InGaZnO₄ (amorphous, low density, 4.75 g/cm³), O atom (bonded to 2 Ga and 1 Zn at 1.82 to 2.01 Å) (the lower in coupling of 2 such), quenched sample no. 2, free of defects / DFT-r2SCAN (remark: such values missed their lab check; a learned potential made the glass) / ¹⁷O quadrupole coupling C_Q (eQV_zz/h) 4.24 MHz / ηQ 0.63